1. TaCu₃ [P-6m2, No. 187]: EAM (force field) elastic stiffness coefficient c11 128.3 GPa, elastic stiffness coefficient c12 142.0 GPa, elastic stiffness coefficient c13 63.62 GPa, elastic stiffness coefficient c33 219.5 GPa, elastic stiffness coefficient c44 24.25 GPa
2. PdNiSi₂ [P4mm, No. 99]: SevenNet-l3i5 (machine-learned potential) (remark: doubtful: it relaxed to a cell whose proportions differ from the given one's by over 8%) elastic stiffness coefficient c11 167.2 GPa, elastic stiffness coefficient c12 172.8 GPa, elastic stiffness coefficient c13 185.6 GPa, elastic stiffness coefficient c33 357.8 GPa, elastic stiffness coefficient c44 69.42 GPa
3. U2Ru3Al [P63/mmc]: r²SCAN (remark: doubtful: the cell is unstable against strain in DFT) elastic stiffness coefficient c11 282.8 GPa, elastic stiffness coefficient c12 107.7 GPa, elastic stiffness coefficient c13 182.4 GPa, elastic stiffness coefficient c33 306.8 GPa, elastic stiffness coefficient c44 -58.95 GPa
4. MnPtCoSn [F-43m, No. 216]: MACE-MPA-0 (machine-learned potential) (remark: doubtful: the cell is unstable against strain in DFT) elastic stiffness coefficient c11 165.1 GPa, elastic stiffness coefficient c12 176.4 GPa, elastic stiffness coefficient c44 87.29 GPa